With PBEsol, we obtain for orthorhombic VGeSi (F222) (remark: doubtful: it includes the strain energy of another functional's geometry) a formation energy from the elements of -0.36 eV/atom. With revPBE, we obtain for cubic Cu2O (dicopper oxide) (Pn-3m) a theoretical widest band gap in the vicinity of the Fermi level of 0.678 eV and a theoretical E_LUMO − E_HOMO of 0.678 eV. Measurements on Cu2O (Pn-3m) find a band gap of 2.17 eV (0 K). With PBEsol, we obtain for monoclinic ThBaTe4 (C2/m) a Debye temperature from elastic constants of 176.2 K. Calculations on orthorhombic Ni2CoFe (Pmmm) with MACE-MPA-0 (machine-learned potential) yield an average volume per atom of 11.2 Å3/atom.